Computed values

LDA predicts that wurtzite Al$_{0.83}$Sc$_{0.17}$N alloyed with Ga at 33.3% of the cation sites (stress-free, one quasi-random Al24Ga16Sc8N48 cell, lowest unconstrained path found for polarization reversal in 48 formula units) (remark: not checked against measurements) has a ferroelectric switching barrier of 93.8 meV per formula unit.
transition-state theory with Eckart tunneling on PW6B95-D3(BJ)//ωB97X-D3(BJ) predicts that the gas-phase reaction Al(CH3)3 + Si(NH2)(OSiH3)3 → Al(NHSi(OSiH3)3)(CH3)2 + CH4 (second reactant: a molecular model of an amino group on oxide; surface modeled: silicon oxynitride) (remark: not checked against measurements) has a log₁₀[k$_{∞}$(100 °C)/(cm³ molec⁻¹ s⁻¹)] of -17.1, a log₁₀[k$_{∞}$(200 °C)/(cm³ molec⁻¹ s⁻¹)] of -17.0, a log₁₀[k$_{∞}$(300 °C)/(cm³ molec⁻¹ s⁻¹)] of -16.9 and a log₁₀[k$_{∞}$(400 °C)/(cm³ molec⁻¹ s⁻¹)] of -16.7.
optB88-vdW//r2SCAN+rVV10 gives an inhibitor layer of FC6H4NH2 (bound by FC6H4NH2 + OH* → C6H5NF* + H2O) on amorphous SiO2 with 4.1 OH per nm² (1.45 nm² cell) (remark: r2SCAN+rVV10 missed its lab check on layers' densities and losses; one patch of a glass that a learned potential made; the full layer is unfavourable at 200 °C and 100 Pa; the slab has a lower form; this layer may not form) a reaction energy per added molecule from 2.8 to 3.4 per nm² of 0.13 eV and a reaction energy per added molecule from 3.4 to 4.1 per nm² of 0.71 eV.
binary-encounter-Bethe (BEB) theory on Hartree-Fock orbitals with an ωB97M-V threshold predicts that gaseous AlH3(AsH3) (name: (arsine)trihydridoaluminium) (remark: not checked against measurements) has a 100 eV total electron ionisation (EI) cross-section of 8.81 Å², a 200 eV total electron ionisation (EI) cross-section of 6.37 Å², a 500 eV total electron ionisation (EI) cross-section of 3.48 Å² and a 1000 eV total electron ionisation (EI) cross-section of 2.05 Å².
LC-ωPBE-D3(BJ)/SMD//B3LYP-D4 predicts that Si cluster model SiH(SiH$_{3}$)$_{2}$-H undergoing Si-H oxidation by aqueous HO$_{2}$⁻ (3 further explicit waters, etchant at 1 mol/L, multistep oxidation) (remark: this method missed its lab check; the change with temperature is unreliable) has a lg(k/s⁻¹) per bond from Eyring theory at 80 °C and c(etchant) = 1 mol/L of -4.4.
HSE06 predicts that Ca3AuN (space group Pm-3m) (r2SCAN-optimized geometry) has an average Fermi velocity of 5.98 ×10⁵ m/s.
rev-vdW-DF2 predicts that one Ru atom on a perfect, vacancy-free 1H-TaS$_{2}$ ML sheet (freestanding) (where it lands) (remark: the same calculation in r2SCAN+rVV10 missed its lab check) has an atom–sheet distance, measured from the sheet's mid-plane of 1.73 Å.
B2GP-PLYP-D3(BJ)//ωB97X-D3(BJ) gives the gas-phase dissociative electron attachment e⁻ + InMe(OEt) → In(OEt)⁻ + CH3 (remark: not checked against measurements) a thermochemical onset at 0 K of 0.41 eV.
B2GP-PLYP-D3(BJ)//ωB97X-D3(BJ) gives the gas-phase dissociative electron attachment e⁻ + CH2=CMeCOOMe → CH3OCO⁻ + CH3CCH2 (parent molecule: methyl methacrylate) (remark: not checked against measurements) a thermochemical onset at 0 K of 3.07 eV.
r2SCAN predicts that polar orthorhombic (Pca21) Hf0.5Zr0.5O2 with Ga on 6.25% of the cation sites and compensating vacancies on 1.56% of the O sites (clamped to the polar phase's (001) plane at -3% biaxial strain, in its own lowest orientation, one quasi-random Hf15Zr15Ga2O63 cell) (remark: not checked against measurements) has a short lattice constant of the pseudocubic cell of 4.887 Å, a median of the three pseudocubic lattice parameters of 5.106 Å and a largest pseudocubic lattice parameter of 5.318 Å.
r2SCAN predicts that aluminum at a substitutional site next to hydrogen at an interstitial site in diamond cubic Si (charge 0, Cs symmetry, atom: the defect's H, with 1 Si and 1 Al as neighbours) has an ω$_{E}$ (stiffest axis, all other atoms clamped) of 2222 cm⁻¹, a middle principal Einstein frequency of the atom with the rest of the lattice held fixed of 699 cm⁻¹ and a ν̃_E (softest axis, all other atoms fixed) of 343 cm⁻¹.
LDA on r2SCAN+rVV10 geometries gives a free-standing ZrO$_{2}$ slab (parent phase: non-polar orthorhombic Pbcn, orientation: (001), cation layers: 6) (indexed on a 5.0 × 5.6 × 5.2 Å cell, with 2 H2O taken up on each face per 28 Å² cell) (remark: not checked against measurements; the Pbcn crystal isn't quite a minimum; it may have no barrier to the lower form; sensitive to the arrangement of H; only metastable) an abs. face-to-face vacuum-level offset of 0.00 eV.